Calculated properties

gas-phase formation of BCl2OCHO and HCl from BCl3 and HCOOH by protonolysis
functional: transition-state theory with Eckart tunneling on r2SCAN-D4//ωB97X-D3(BJ)
remark: the same calculation in ωB97M-V missed its lab check on rates; overstated, as the saddle lies below the reactants
log10 rate constant (cm3 molecule-1 s-1, 100 °C, high-P limit): -12.2
log10 rate constant (cm3 molecule-1 s-1, 200 °C, high-P limit): -12.6
log10 rate constant (cm3 molecule-1 s-1, 300 °C, high-P limit): -12.9
log10 rate constant (cm3 molecule-1 s-1, 400 °C, high-P limit): -13.0

the gas-phase oxidative addition Ir(C2H4)(acac) + H2O → IrH(C2H4)(acac)(OH), acac: acetylacetonate
functional: transition-state theory with Eckart tunneling on r2SCAN-D4//ωB97X-D3(BJ)
remark: the same calculation in ωB97M-V missed its lab check on rates; overstated, as the saddle lies below the reactants; may be far slower at low pressure
log10 rate constant (cm3 molecule-1 s-1, 100 °C, high-P limit): -9.3
log10 rate constant (cm3 molecule-1 s-1, 200 °C, high-P limit): -9.2
log10 rate constant (cm3 molecule-1 s-1, 300 °C, high-P limit): -9.2
log10 rate constant (cm3 molecule-1 s-1, 400 °C, high-P limit): -9.2

gas-phase reaction CH3CH2SH + cyclo[OSiH2OSiH2] → CH3CH2SSiH2OSiH2OH, second reactant: a molecular model of a siloxane ring of two Si; surface modeled: silica
functional: transition-state theory with Eckart tunneling on PW6B95-D3(BJ)//ωB97X-D3(BJ)
remark: not checked against measurements
log10 rate constant (cm3 molecule-1 s-1, 100 °C, high-P limit): -25.3
log10 rate constant (cm3 molecule-1 s-1, 200 °C, high-P limit): -23.1
log10 rate constant (cm3 molecule-1 s-1, 300 °C, high-P limit): -21.6
log10 rate constant (cm3 molecule-1 s-1, 400 °C, high-P limit): -20.5

gas-phase formation of BCl2N(CH3)2 and HCl from BCl3 and HN(CH3)2 by protonolysis
functional: transition-state theory with Eckart tunneling on PW6B95-D3(BJ)//ωB97X-D3(BJ)
remark: the same calculation in ωB97M-V missed its lab check on rates; overstated, as the saddle lies below the reactants
log10 rate constant (cm3 molecule-1 s-1, 100 °C, high-P limit): -14.7
log10 rate constant (cm3 molecule-1 s-1, 200 °C, high-P limit): -14.7
log10 rate constant (cm3 molecule-1 s-1, 300 °C, high-P limit): -14.6
log10 rate constant (cm3 molecule-1 s-1, 400 °C, high-P limit): -14.5

gas-phase formation of SiH(CH3)2(OCHO) and CH4 from SiH(CH3)3 and HCOOH by protonolysis
functional: transition-state theory with Eckart tunneling on r2SCAN-D4//ωB97X-D3(BJ)
remark: the same calculation in ωB97M-V missed its lab check on rates
log10 rate constant (cm3 molecule-1 s-1, 100 °C, high-P limit): -34.3
log10 rate constant (cm3 molecule-1 s-1, 200 °C, high-P limit): -30.2
log10 rate constant (cm3 molecule-1 s-1, 300 °C, high-P limit): -27.5
log10 rate constant (cm3 molecule-1 s-1, 400 °C, high-P limit): -25.6

bimolecular gas-phase abstraction step CH3 + Al(C2H5)3 → CH4 + Al(C2H4)(C2H5)2
functional: transition-state theory with Eckart tunneling on ωB97M-V//ωB97X-D3(BJ)
log10 rate constant (cm3 molecule-1 s-1, 100 °C, high-P limit): -18.4
log10 rate constant (cm3 molecule-1 s-1, 200 °C, high-P limit): -17.4
log10 rate constant (cm3 molecule-1 s-1, 300 °C, high-P limit): -16.7
log10 rate constant (cm3 molecule-1 s-1, 400 °C, high-P limit): -16.1

gas-phase reaction Si(CH3)3(N(CH3)2) + Si(NH2)4 → Si(CH3)3(NHSi(NH2)3) + HN(CH3)2, second reactant: a molecular model of an amino group; surface modeled: silicon nitride
functional: transition-state theory with Eckart tunneling on r2SCAN-D4//ωB97X-D3(BJ)
remark: not checked against measurements
log10 rate constant (cm3 molecule-1 s-1, 100 °C, high-P limit): -33.2
log10 rate constant (cm3 molecule-1 s-1, 200 °C, high-P limit): -29.6
log10 rate constant (cm3 molecule-1 s-1, 300 °C, high-P limit): -27.2
log10 rate constant (cm3 molecule-1 s-1, 400 °C, high-P limit): -25.6

gas-phase reaction of Ru(CO)4 with H2O giving the oxidative-addition product RuH(OH)(CO)4
functional: transition-state theory with Eckart tunneling on PW6B95-D3(BJ)//ωB97X-D3(BJ)
remark: the same calculation in ωB97M-V missed its lab check on rates; may be far slower at low pressure
log10 rate constant (cm3 molecule-1 s-1, 100 °C, high-P limit): -26.2
log10 rate constant (cm3 molecule-1 s-1, 200 °C, high-P limit): -23.5
log10 rate constant (cm3 molecule-1 s-1, 300 °C, high-P limit): -21.7
log10 rate constant (cm3 molecule-1 s-1, 400 °C, high-P limit): -20.4

gas-phase reaction CoCp(CO) + Si(OH)(NH2)3 → CoH(OSi(NH2)3)Cp(CO), second reactant: a molecular model of a silanol on nitride; surface modeled: silicon nitride
functional: transition-state theory with Eckart tunneling on ωB97M-V//ωB97X-D3(BJ)
remark: not checked against measurements; needs a change of spin, so may be far slower
log10 of the high-pressure rate constant k∞ (cm³ molecule⁻¹ s⁻¹) on the singlet potential energy surface at T = 100 °C: -30.3
log10 of the high-pressure rate constant k∞ (cm³ molecule⁻¹ s⁻¹) on the singlet potential energy surface at T = 200 °C: -27.5
log10 of the high-pressure rate constant k∞ (cm³ molecule⁻¹ s⁻¹) on the singlet potential energy surface at T = 300 °C: -25.7
log10 of the high-pressure rate constant k∞ (cm³ molecule⁻¹ s⁻¹) on the singlet potential energy surface at T = 400 °C: -24.3

gas-phase protolytic ligand exchange between MoCl5 and CH3CH(CH3)OH forming Mo(CH3CH(CH3)O)Cl4 and HCl
functional: transition-state theory with Eckart tunneling on r2SCAN-D4//ωB97X-D3(BJ)
remark: the same calculation in ωB97M-V missed its lab check on rates
log10 rate constant (cm3 molecule-1 s-1, 100 °C, high-P limit): -13.1
log10 rate constant (cm3 molecule-1 s-1, 200 °C, high-P limit): -13.7
log10 rate constant (cm3 molecule-1 s-1, 300 °C, high-P limit): -14.0
log10 rate constant (cm3 molecule-1 s-1, 400 °C, high-P limit): -14.2

the gas-phase protolysis GeH4 + N2H4 → GeH3NHNH2 + H2
functional: transition-state theory with Eckart tunneling on r2SCAN-D4//ωB97X-D3(BJ)
remark: the same calculation in ωB97M-V missed its lab check on rates
log10 rate constant (cm3 molecule-1 s-1, 100 °C, high-P limit): -37.2
log10 rate constant (cm3 molecule-1 s-1, 200 °C, high-P limit): -32.1
log10 rate constant (cm3 molecule-1 s-1, 300 °C, high-P limit): -28.6
log10 rate constant (cm3 molecule-1 s-1, 400 °C, high-P limit): -26.2

the gas-phase ligand exchange Pt(MeCp)(CH3)3 + BCl3 → Pt(MeCp)(CH3)2Cl + BCl2CH3
functional: transition-state theory with Eckart tunneling on PBE0-D3(BJ)//ωB97X-D3(BJ)
remark: not checked against measurements; part of the path wasn't followed, so the barrier may be higher
log10 rate constant (cm3 molecule-1 s-1, 100 °C, high-P limit): -25.8
log10 rate constant (cm3 molecule-1 s-1, 200 °C, high-P limit): -23.8
log10 rate constant (cm3 molecule-1 s-1, 300 °C, high-P limit): -22.4
log10 rate constant (cm3 molecule-1 s-1, 400 °C, high-P limit): -21.4

exchange reaction MoO2I2(g) + Al(CH3)3(g) → MoO2(CH3)I(g) + Al(CH3)2I(g)
functional: transition-state theory with Eckart tunneling on PW6B95-D3(BJ)//ωB97X-D3(BJ)
remark: not checked against measurements; overstated, as the saddle lies below the reactants
log10 rate constant (cm3 molecule-1 s-1, 100 °C, high-P limit): -10.2
log10 rate constant (cm3 molecule-1 s-1, 200 °C, high-P limit): -11.2
log10 rate constant (cm3 molecule-1 s-1, 300 °C, high-P limit): -11.9
log10 rate constant (cm3 molecule-1 s-1, 400 °C, high-P limit): -12.4

the gas-phase silylation Co(CH2CHCH2)(CO)3 + SiH4 → Co(SiH3)(CO)3 + CH3CHCH2
functional: transition-state theory with Eckart tunneling on ωB97M-V//ωB97X-D3(BJ)
remark: not checked against measurements; part of the path wasn't followed, so the barrier may be higher
log10 rate constant (cm3 molecule-1 s-1, 100 °C, high-P limit): -26.4
log10 rate constant (cm3 molecule-1 s-1, 200 °C, high-P limit): -23.6
log10 rate constant (cm3 molecule-1 s-1, 300 °C, high-P limit): -21.7
log10 rate constant (cm3 molecule-1 s-1, 400 °C, high-P limit): -20.3

gas-phase reaction H2O + Si(OCH3)(OSiH3)3 → Si(OH)(OSiH3)3 + CH3OH, second reactant: a molecular model of a methoxy group; surface modeled: silica
functional: transition-state theory with Eckart tunneling on PW6B95-D3(BJ)//ωB97X-D3(BJ)
remark: not checked against measurements
log10 rate constant (cm3 molecule-1 s-1, 100 °C, high-P limit): -54.4
log10 rate constant (cm3 molecule-1 s-1, 200 °C, high-P limit): -46.0
log10 rate constant (cm3 molecule-1 s-1, 300 °C, high-P limit): -40.4
log10 rate constant (cm3 molecule-1 s-1, 400 °C, high-P limit): -36.4

gas-phase abstraction Ir(EtCp)(cod) + CH3 → Ir(cyclo[C(CHCH3)CHCHCHCH])(cod) + CH4, cod: 1,5-cyclooctadiene
functional: transition-state theory with Eckart tunneling on PBE0-D3(BJ)//ωB97X-D3(BJ)
remark: not checked against measurements
log10 rate constant (cm3 molecule-1 s-1, 100 °C, high-P limit): -16.1
log10 rate constant (cm3 molecule-1 s-1, 200 °C, high-P limit): -15.6
log10 rate constant (cm3 molecule-1 s-1, 300 °C, high-P limit): -15.2
log10 rate constant (cm3 molecule-1 s-1, 400 °C, high-P limit): -14.9